Q: What does r²SCAN+rVV10 give for the reaction Si-H* + MgCp2 → Si-C5H5* + MgH(C5H5) (ligand's swap with surface hydrogen) on Si(100)-2×1 fully terminated by H–Si–Si–H dimers (computational cell spanning 1.18 nm^2) (remark: its k-points omit Γ, so the gap may be too wide)?
A: The position of the reacted slab's lowest empty electronic state relative to E$_{vac}$ after release of any product gas is -3.49 eV.

Task: estimate the DFT (PBEsol) result for the open step edge parallel to [11$\bar{2}$] between (111) terraces of Pt (Fm$\bar{3}$m, no. 225) (8-fold coordinated Pt atom (neighbors within 3.32 Å) on the stepped (354) surface with 11.1 Å wide terraces and unreconstructed single-layer steps).
Answer: displacement u$_⊥$ from the bulk lattice site (normal to the vicinal plane, positive outwards) -0.13 Å, average bond length change relative to bulk -1.3 % and occupied d-band center relative to the Fermi level -2.72 eV

Q: What does ωB97X-D3(BJ) give for the gas-phase protolysis SiHCl2F + HF → SiCl2F2 + H2?
A: The ΔS of reaction at 1 bar and 298 K is -31.5 J/(mol K) and the ZPE correction to ΔH$_{rxn}$ is -12.6 kJ mol⁻¹.

Task: estimate the optB86b-vdW on r²SCAN geometries result for an interstitial rhenium atom in TiN (Fm$\bar{3}$m, no. 225) (remark: not checked against measurements).
Answer: E$_{sol}$(Re) vs. bulk Re 10.85 eV

Task: estimate the RPBE at r²SCAN's lattice result for a phosphorus-for-silicon substitution in zircon-type ZrSiO$_4$ (charge +1, D2d symmetry, local vibrational mode: the only one) (remark: its lab check passed, but had no case like this; may lie within the host's longitudinal optical band).
Answer: harmonic frequency ω 1112 cm-1

Q: What does LAK on r²SCAN geometries give for InGaZnO4 (R3m) with W on 4% of the Ga sites (4.9×10²⁰ cm⁻³) (crystal with Ga and Zn in separate layers, periodic array of neutral dopants, at the undoped r2SCAN lattice, site symmetry 3m, no spin-orbit coupling) (remark: the same calculation in HSE06 missed its lab check; another form is close in energy, and other methods may prefer it)?
A: The ΔE$_{BM}$ (pristine host, rigid-band model, equal electron density) is 0.766 eV, the optical effective mass of the undoped host in the rigid-band approximation at the same electron concentration is 0.359 m0 and the unscreened plasma energy of the undoped host in the rigid-band approximation at the same electron concentration is 1.37 eV.

Q: What does rev-vdW-DF2 give for atomic H adsorbed on Ir(211) precovered with 2.2 (EtCp) per nm² (1.82 nm² cell)?
A: The nearest-neighbour H_ads–Ir_surf distance is 1.61 Å.

Task: estimate the RPBE//r²SCAN+rVV10 result for the reaction O-TiBr3* + H2O → O-TiBr2(OH)* + HBr (co-reactant's ligand exchange; following O-H* + TiBr4 → O-TiBr3* + HBr; the grafted Ti is bonded to one O and one OH of the surface) on anatase TiO$_2$(001) with a terminal hydroxyl coverage of 4.7 OH/nm² (1.28 nm² simulation cell) (remark: r2SCAN+rVV10 missed its lab check on barriers; the barrier may be largely the molecule's release from another site; the saddle covers only part of the step; the saddle may be that of another motion).
Answer: activation barrier, largest rise from a minimum to a saddle 0.22 eV, ΔE‡ measured from the infinitely separated reactants 0.26 eV, backward barrier from an intermediate 0.11 eV and E$_a$,overall incl. desorption (largest energy increase from any state to a later one) 0.51 eV

Task: estimate the PBE0-D3(BJ)//ωB97X-D3(BJ) result for the gas-phase reaction HfH$_2$(CH$_3$O)$_2$ + H$_2$ → HfH$_3$(CH$_3$O) + CH$_3$OH (remark: the same calculation in ωB97M-V missed its lab check on activation energies; the saddle lies below the separated products).
Answer: activation enthalpy at 298 K relative to the separated reactants on the singlet surface 126.7 kJ mol⁻¹

Q: What does DD-PBE0 give for N on an O site at the (101) twin boundary of monoclinic HfO$_2$ (defect charge -1, 1 atom per 0.82 nm² of GB plane) (remark: not checked against measurements; no finite-size charge correction)?
A: The segregation energy at the most stable site, relative to a substitutional site in bulk HfO$_2$ (negative = favorable segregation) is -0.19 eV.

Q: What does r2SCAN meta-GGA give for S on C's site next to interstitial N in 4H-SiC (P63mc) (4H polytype, charge +1, C1 symmetry, local vibrational mode: the highest of 2 found about its light atoms, an asymmetric C-N-Si stretch)?
A: The ν$_{harm}$(¹⁵N) − ν$_{harm}$(¹⁴N) for isotopic substitution of the defect N is -29.7 cm-1 and the ¹²C→¹³C isotope shift of the harmonic frequency for one C atom 1.43 Å from the defect's N is -11.6 cm-1.

Task: estimate the PBE0-D3(BJ)//ωB97X-D3(BJ) result for gaseous MnCp(CO)(CNMe)⁺ (sextet, cation of: carbonyl(cyclopentadienyl)(methyl isocyanide)manganese) (remark: a ground state's spin is unsure).
Answer: electronic energy gap (quartet minus sextet) -0.07 eV